Simulation summary

1. Pb2BiTaO6 (space group Pmm2): rev-vdW-DF2 conduction-band effective mass 0.54 m_0